Calculated properties

Task: estimate the r2SCAN meta-GGA result for NiV₈ (space group I4/mmm) (remark: without LO-TO splitting).
Answer: highest Γ-point phonon frequency 314 cm⁻¹

Task: estimate the MEAM (force field) result for Co₄FeNi₇ (space group P1̄) (remark: without LO-TO splitting).
Answer: highest Γ-point phonon frequency 305 cm⁻¹

Q: What does MACE-MPA-0 (machine-learned potential) give for AsBa₄Se₂ (space group Cmcm) (remark: without LO-TO splitting)?
A: The highest Γ-point phonon frequency is 127 cm⁻¹.

Q: What does GGA-PBEsol give for Ni₄Pt₃ (space group Immm) (remark: without LO-TO splitting)?
A: The highest Γ-point phonon frequency is 249 cm⁻¹.